Compound & Symmetry & Case & Theory & Remark & Surface energy σ [J/m^2] \\
\hline
Sb2Te2S & Pnma & (301) surface & r²SCAN+rVV10 & perhaps lowered by a distortion & 0.33 \\
LaAu & Pnma & (210) surface & r2SCAN & - & 0.82 \\
Zn$_3$N$_2$ & Ia$\bar{3}$ & (1 1 1)-oriented surface & r2SCAN & - & 0.86 \\
kesterite Cu$_2$ZnGeSe$_4$ & - & (1 1 2)-oriented surface & r²SCAN+rVV10 & may be polar & 0.63 \\